Computed values

| compound | system | theory | remark | Hf 4f7/2 binding energy shift relative to the substrate peak [eV] | Hf 4f7/2 initial-state shift vs. the substrate line [eV] | final-state relaxation term in BE(Hf 4f7/2) − BE(substrate Hf 4f7/2) [eV] |
|---|---|---|---|---|---|---|
| amorphous HfO2 with 6.7 OH per nm² | surface Hf atom (bonded to 6 O, and to Cl of the adsorbate; 3.1 Å below the adsorbate-free surface's top heavy atom) beside the adsorbed product of the step O-H* + TaCl5 → O-TaCl4* + HCl, coverage 0.84 per nm² | r²SCAN ΔSCF on r²SCAN+rVV10 geometries | its lab check passed, but had no case like this; one small patch, and a learned potential made the glass; the product may have lower forms; less sure for a transition metal in a compound | 0.54 | 0.51 | 0.03 |